Calculated properties

When TaNbS4 (I41md) is calculated with DFT-LDA (remark: doubtful: it includes the strain energy of another functional's geometry), the mixing enthalpy with respect to P42/mnm NbS2 and P42/mnm TaS2 is -2.801 meV per atom.